First-principles data

Compound, System, Method, Remark, Energy released on adsorbing a free atom from vacuum (positive if exothermic) [eV]
single Ir adatom on α-cristobalite SiO2(101) with 4.9 Si-CH3 per nm², unreacted with the surface, GGA-PBEsol, the same calculation in r2SCAN+rVV10 missed its lab check; rests on an intact structure that is metastable against reacting with the surface, 0.54
individual tantalum atom adsorbed on Si(111) whose outermost atoms are each terminated by one hydrogen atom, including any reaction with the surface, rev-vdW-DF2, "the same calculation in r2SCAN+rVV10 missed its lab check; it reacts with the surface, and a lower structure may well be missing", 4.72
Pt adatom on Mo(110), unreacted with the surface, GGA-PBEsol, the same calculation in r2SCAN+rVV10 missed its lab check; the program warned about an electronic state, 6.90
individual Ag adatom on the Ru(0001) slab with all fcc sites occupied by H atoms, unreacted with the surface, RPBE, the same calculation in r2SCAN+rVV10 missed its lab check, 1.11
a single Sb adatom on bare α-Al2O3(0001), unreacted with the surface, GGA-PBEsol, the same calculation in r2SCAN+rVV10 missed its lab check, 1.17
isolated Al adatom on a 1T-PtSe2 monolayer, unreacted with the surface, GGA-PBEsol, the same calculation in r2SCAN+rVV10 missed its lab check, 2.25
a single W adatom on monolayer WSe2, unreacted with the surface, HSE06+D3(BJ)//r2SCAN+rVV10, the same calculation in r2SCAN+rVV10 missed its lab check; rests on an intact structure that is metastable against reacting with the surface, 1.39
individual Ti atom on an uncovered InP(110) substrate, including any reaction with the surface, rev-vdW-DF2, "the same calculation in r2SCAN+rVV10 missed its lab check; it reacts with the surface, and a lower structure may well be missing", 4.79
individual Ir atom on an uncovered TiC(100) substrate, unreacted with the surface, r2SCAN+rVV10, this method missed its lab check, 5.07
single Cu adatom on β-Si3N4(10-10) with 4.5 NH2 and 4.5 NH per nm², unreacted with the surface, HSE06+D3(BJ)//r2SCAN+rVV10, the same calculation in r2SCAN+rVV10 missed its lab check; may include a change of the surface itself, 0.99
Pd monomer on the bare TiN(111) surface with Ti termination, unreacted with the surface, GGA-PBEsol, the same calculation in r2SCAN+rVV10 missed its lab check; the program warned about an electronic state; the slab's magnetism may be an artefact, 5.03
Ta adatom on W(110), unreacted with the surface, GGA-PBEsol, the same calculation in r2SCAN+rVV10 missed its lab check, 7.94